Simulation summary

Calculations on the neutral point defect v_O in rhombohedral MoO6Te in R-3 with r2SCAN yield a net magnetic moment of the vacancy supercell relative to the pristine supercell of 0.00 μ_B.
Calculations on Li2Ce4N4S3 in I4/mmm with r²SCAN+rVV10 yield a volume of 16.8 Å³/atom.
With r2SCAN, we obtain for rhombohedral ErLiS2 in R-3m a formation energy from the elements of -2.13 eV per atom.
Calculations on La2Sn2O7 in Fd-3m with LDA yield a computed electronic band gap of 3.02 eV. Measurements on it find an optical gap of 3.93 eV (cubic, hydrothermal powder, 13 nm crystallites, from absorption edge, UV-vis diffuse reflectance).
With r²SCAN+D4, we obtain for ZrNCl in P-3m1 a formation energy from the elements of -1.89 eV per atom.
Calculations on the (001) facet of orthorhombic CaGeLaPt in Amm2 with r2SCAN yield an E_surf of 0.72 J/m2.
With r2SCAN, we obtain for hexagonal AlB4NO6 in P63mc a crystal density of 3.31 g/cm^3, a ΔE vs. competing phases of -48 meV per atom and a cohesive energy of 6.76 eV per atom.
With r2SCAN, we obtain for cubic ReSTe in F-43m a magnetization M of 0.00 Bohr magnetons per atom.